the aqueous reaction NH2OH + Si(OH)3(OSiF(OH)2) → SiF(OH)2(ONH2) + Si(OH)4 (undissociated molecules at 1 mol/L in pure water, no explicit solvent) was studied in r2SCAN-D4/SMD//B3LYP-D4 (remark: checked against only a few measurements), where its Gibbs energy of reaction at 25 °C equals 16.4 kJ/mol.